According to TASK, HgZnCdSe3 (space group Cc) (-2% uniaxial strain along [010]) has a theoretical smallest direct gap of 1.310 eV.

At the r²SCAN level, KLaSn2O6 (space group Imm2, No. 44) (with the lattice vectors of KLaTi2O6) shows a theoretical smallest direct gap of 3.937 eV.

According to SCAN, Li2Ga2S3Se (space group C2) (+6.75% shear strain between [001] and [010]) has a theoretical smallest direct gap of 3.253 eV.

According to r²SCAN, calcium orthostannate (Ca2SnO4) (space group Pbam, No. 55) (biaxial ε∥ = -1.5%, (001) plane) has a theoretical smallest direct gap of 3.554 eV. In the lab, unstrained Ca2SnO4 (Pbam) shows a band gap of 5.05 eV.